WMoS3 in Pm, no. 6 by SOGGA11 → energy of formation -0.60 eV per atom
TaPdTe2 in P21/c by r²SCAN+D3(BJ) → energy of formation -0.39 eV per atom
AlRuCaBaO6 in F-43m, no. 216 by r²SCAN (remark: not the ground state) → energy of formation -2.52 eV per atom
Ti3Co2Cu in P-3m1 by SevenNet-l3i5 (machine-learned potential) → energy of formation -0.33 eV per atom
BiInTlLaSe4 in P2/m, no. 10 by PET-OMat-S (machine-learned potential) → energy of formation -0.90 eV per atom
GaAl4N2P3 in I-4m2 by r²SCAN → energy of formation -0.77 eV per atom
NiCaSiGe2 in I4mm, no. 107 by HSE (remark: doubtful: it includes the strain energy of another functional's geometry) → energy of formation -0.42 eV per atom
Al2Ga2N3P in R3m, no. 160 by BEEF-vdW (remark: doubtful: it includes the strain energy of another functional's geometry) → energy of formation -0.61 eV per atom
Cd4SSe2Te in Amm2 by r²SCAN → energy of formation -0.69 eV per atom
InCs2Br5 in I4mm, no. 107 by TPSS (remark: doubtful: it includes the strain energy of another functional's geometry) → energy of formation -1.47 eV per atom
Ti2ZrHf3N4 in Cm, no. 8 by r²SCAN → energy of formation -1.68 eV per atom
ZrAlNb2C3 in Cm by SOGGA11 → energy of formation -0.63 eV per atom
AlPdCaSi2 in I-4m2, no. 119 by GGA-PBEsol → energy of formation -0.67 eV per atom
Al2Ir in Cmcm, no. 63 by MACE-MPA-0 (machine-learned potential) → energy of formation -0.77 eV per atom
ZrTiGe in P-62m by SevenNet-l3i5 (machine-learned potential) → energy of formation -0.55 eV per atom
CdZnGe2N4 in Pc, no. 7 by SevenNet-0 (machine-learned potential) → energy of formation -0.10 eV per atom
In7As3Sb4 in R3m, no. 160 by r²SCAN → energy of formation -0.28 eV per atom
In2PbO4 in Fd-3m, no. 227 by MACE-MPA-0+D3(BJ) (machine-learned potential) → energy of formation -1.62 eV per atom
BiSnPt2 in P-6m2, no. 187 by AM05 (remark: doubtful: it includes the strain energy of another functional's geometry) → energy of formation -0.31 eV per atom
Pd6TiY in Pmm2, no. 25 by HSE → energy of formation -0.83 eV per atom
chalcopyrite AGS by HSE → energy of formation -0.63 eV per atom [measured: formation enthalpy -302.8 kJ/mol (298 K, EMF)]
Fe2Sb2SeS in P-1, no. 2 by MS-PBEl (remark: doubtful: it includes the strain energy of another functional's geometry) → energy of formation -0.26 eV per atom
ordered NiSi0.125Ge0.875 in R3, no. 146 by LDA (remark: doubtful: it includes the strain energy of another functional's geometry) → energy of formation -0.22 eV per atom
AlPd3 in I4/mcm, no. 140 by PET-OMat-S (machine-learned potential) → energy of formation -0.65 eV per atom
Ru2YGe2 in I4/mmm, no. 139 by GGA-PBEsol → energy of formation -0.67 eV per atom
Al2B4SbAs5 in Cm, no. 8 by r²SCAN → energy of formation 0.03 eV per atom
Al4AgNiCo2 in Cmmm, no. 65 by GGA-PBEsol → energy of formation -0.47 eV per atom
BaLaNO in Pca21 by r²SCAN → energy of formation -2.10 eV per atom
ordered Hf0.25Ti0.75Se2 in P1, no. 1 by GGA-PBEsol → energy of formation -1.00 eV per atom
Cd2ZnLi3Rb3S6 in F222, no. 22 by PBEsol+D3 (remark: doubtful: it includes the strain energy of another functional's geometry) → energy of formation -1.27 eV per atom
SnS2 (tin(IV) sulfide) in I-42d, no. 122 by MS0 → energy of formation -0.36 eV per atom [measured: SnS2 (P-3m1): formation enthalpy -153.6 kJ/mol, or -0.5307 eV/atom (298 K)]
B8C4Se3S in C2, no. 5 by GGA-PBEsol → energy of formation -0.02 eV per atom